{"compound": "La2TeI2", "space_group": "R-3m", "method": "optB86b-vdW", "magnetic moment [μB per atom]": 0.00}
{"compound": "orthorhombic KTh4Ni4", "space_group": "Pmmn", "system": "NM calculation", "method": "r²SCAN+rVV10", "formation energy [eV per atom]": -0.26}
{"compound": "CsLi3Pt6", "space_group": "P-62m", "system": "(0001) surface, another cut", "method": "GGA-PBE", "surface energy [J/m²]": 0.51}
{"compound": "Li6Al2GeO8", "space_group": "P-1", "system": "element: Li, temperature: 600, vacancies: 2", "method": "PET-MAD corrected by r²SCAN, by classical dynamics", "log10 of Li's tracer diffusion coefficient (or its upper limit) at 600 K with 2% of its sites empty, in dynamics under a potential corrected by DFT [cm²/s]": -6.06, "log ionic conductivity of Li (or its upper limit) at 600 K with 2% of its sites empty [log₁₀ of S/cm]": -0.55, "activation energy of Li's diffusion with 2% of its sites empty, in dynamics under a potential corrected by DFT [eV]": 0.32}